## a-InGaZnO₄ obtained at a quenching rate of 270 K ps⁻¹, In atom (bonded to 6 O; 2.59 Å from the defect) at interstitial H (charge -1; as a hydroxyl; nearest metals Ga at 2.4 Å, In at 2.6 Å, In at 2.6 Å, Zn at 3.0 Å and Ga at 3.2 Å)
r2SCAN meta-GGA results
remark: not checked against measurements; a learned potential made the glass; it may ionize in a larger cell; metals trap two of the electrons, and in HSE06 such forms are almost never as stable as charge +1; includes a lasting rearrangement of the glass; without the cell's charged background, about 0.2 eV higher per unit of positive charge; with the core hole its sign may differ
initial-state indium 1s core-electron binding energy minus its mean value in the film without defects: -0.01 eV
initial-state chemical shift of the In 1s XPS binding energy from the same atom's defect-free value: 0.16 eV